monoclinic BaBe2Cl6 (C2/c, no. 15)
functional: r2SCAN+rVV10
E_hull: 68 meV per atom
cohesion energy: 4.07 eV atom⁻¹
D_calc: 2.69 g/cm^3

Pd5Zn2In (Pbam)
functional: DFT-r2SCAN
interband contribution to ε2 at 0.5 eV: 34
interband contribution to ε2 at 0.75 eV: 34
interband contribution to ε2 at 1 eV: 41
interband contribution to ε2 at 1.25 eV: 44
interband contribution to ε2 at 1.5 eV: 41
interband contribution to ε2 at 2 eV: 18